Calculated properties

intermetallic Ir3Ni3Cu (space group Cm, monoclinic) by HSE06 => density of states within about 0.2 eV of the Fermi level 0.801 states/eV per atom
intermetallic U2Hf (space group P6/mmm, hexagonal) by PBEsol => density of states within about 0.2 eV of the Fermi level 1.760 states/eV per atom, mean Fermi velocity 2.097 10⁵ m/s
Co4NiCu3 (space group R-3m), at 7.5 GPa by MS1 => density of states within about 0.2 eV of the Fermi level 0.515 states/eV per atom, spin polarisation near the Fermi level -43.31 %, largest spin moment on one atom 1.863 μB
intermetallic Ti3Cu (space group Pm-3m, cubic), +1% biaxial strain in the (110) plane by PBEsol => density of states within about 0.2 eV of the Fermi level 1.640 states/eV per atom, mean Fermi velocity 1.640 10⁵ m/s, energy relative to the unstrained cell 0.429 meV/atom
intermetallic Ba2PtFeZn6 (space group Fm-3m, cubic), at 4 GPa by r2SCAN => density of states within about 0.2 eV of the Fermi level 0.466 states/eV per atom
Sc2RePt3Si4 (scandium rhenium platinum silicide) (space group P-4m2, tetragonal) by PBEsol => density of states within about 0.2 eV of the Fermi level 0.439 states/eV per atom
intermetallic Cu6Pb (space group R-3m, rhombohedral) by HISS+SOC (remark: doubtful: it relaxed to a cell whose proportions differ from the given one's by over 8%) => density of states within about 0.2 eV of the Fermi level 0.217 states/eV per atom
Zr2NbRh2 (space group Immm), on the lattice of Zr2NbCo2 by HSE06 => density of states within about 0.2 eV of the Fermi level 0.613 states/eV per atom, shear modulus (Hill average) 57.00 GPa, Young's modulus (Hill average) 159.9 GPa, Poisson's ratio (Hill average) 0.403, longitudinal speed of sound in a polycrystal 6.036 km/s, transverse speed of sound in a polycrystal 2.436 km/s
intermetallic Zr2PdAu3Al2 (space group P3m1, trigonal) by SOGGA => density of states within about 0.2 eV of the Fermi level 0.505 states/eV per atom
Y4PSe2O (space group P2/m, monoclinic) by TPSS => density of states within about 0.2 eV of the Fermi level 0.383 states/eV per atom
Ru2B3 (ruthenium boride) (space group P63/mmc, hexagonal) by HSE06 => density of states within about 0.2 eV of the Fermi level 0.145 states/eV per atom
intermetallic ZrNb (space group Pmm2, orthorhombic), on the lattice of TaNb by BEEF-vdW => density of states within about 0.2 eV of the Fermi level 1.641 states/eV per atom
Y3CuSe6 (yttrium copper selenide) (space group P-1, triclinic), +1% uniaxial strain along [001] by LDA => density of states within about 0.2 eV of the Fermi level 0.235 states/eV per atom, energy relative to the unstrained cell 0.455 meV/atom, uniaxial stress, positive in tension 0.556 GPa
GaAl3N3As (space group P3m1, trigonal) by SCAN+rVV10 => density of states within about 0.2 eV of the Fermi level 0.100 states/eV per atom
W2GeSn3 (space group Cm, monoclinic) by r2SCAN => density of states within about 0.2 eV of the Fermi level 0.213 states/eV per atom
intermetallic NbAlMo6 (space group P4/mmm, tetragonal), +3% biaxial strain in the (001) plane by SCAN => density of states within about 0.2 eV of the Fermi level 0.964 states/eV per atom
TaMoSi2C4 (space group P3m1, trigonal) by HSE06 => density of states within about 0.2 eV of the Fermi level 0.287 states/eV per atom
CdTe (space group P63/mmc), at 4 GPa by r2SCAN (remark: doubtful) => density of states within about 0.2 eV of the Fermi level 0.233 states/eV per atom
La4PdAg3 (space group Pmm2), +1.5% biaxial strain in the (001) plane, other dimensions held by TASK => density of states within about 0.2 eV of the Fermi level 0.750 states/eV per atom
Mo3CAs (space group Cmcm, orthorhombic), +0.5% biaxial strain in the (001) plane by r2SCAN+SOC => density of states within about 0.2 eV of the Fermi level 0.724 states/eV per atom, energy relative to the unstrained cell 0.714 meV/atom, mean in-plane stress, positive in tension 1.622 GPa
Sc3N (scandium nitride) (space group R-3c, rhombohedral), on the lattice of Sc3O by PBEsol => density of states within about 0.2 eV of the Fermi level 1.272 states/eV per atom
intermetallic Ba3Al2In4 (space group C2/m, monoclinic), at 3 GPa by r2SCAN-L => density of states within about 0.2 eV of the Fermi level 0.476 states/eV per atom
intermetallic Mn2Pt (space group P-3m1, trigonal), at 20 GPa by PBEsol => density of states within about 0.2 eV of the Fermi level 0.960 states/eV per atom, largest spin moment on one atom 3.221 μB
Hf2Ti2Ge3 (hafnium titanium germanide) (space group C2/m, monoclinic) by r2SCAN => density of states within about 0.2 eV of the Fermi level 0.484 states/eV per atom
Ag2Si3 (silver silicide) (space group P-3m1, trigonal), on the lattice of Pt2Si3 by PBEsol => density of states within about 0.2 eV of the Fermi level 0.369 states/eV per atom
intermetallic Ta7In (space group Cmmm, orthorhombic), at 6 GPa by BLYP => density of states within about 0.2 eV of the Fermi level 0.769 states/eV per atom
Zr3PtNiAgAl3 (space group P-6, hexagonal) by HISS => density of states within about 0.2 eV of the Fermi level 0.379 states/eV per atom
Ga2Se2Te (space group R3m, rhombohedral) by rVV10 => density of states within about 0.2 eV of the Fermi level 0.343 states/eV per atom
BaAg2MnTe4 (space group I222) by PBEsol => density of states within about 0.2 eV of the Fermi level 0.354 states/eV per atom, spin polarisation near the Fermi level 57.41 %, largest spin moment on one atom 3.434 μB
MoNiCuAl (space group P4mm), -2% biaxial strain in the (100) plane by r2SCAN => density of states within about 0.2 eV of the Fermi level 0.485 states/eV per atom, mean Fermi velocity 4.775 10⁵ m/s
CuZnF5 (space group C2/m) by r2SCAN => density of states within about 0.2 eV of the Fermi level 0.149 states/eV per atom, spin polarisation near the Fermi level 37.82 %, largest spin moment on one atom 0.923 μB
L12 Pt3Sn (space group Pm-3m) by revTPSS => density of states within about 0.2 eV of the Fermi level 0.303 states/eV per atom, mean Fermi velocity 3.141 10⁵ m/s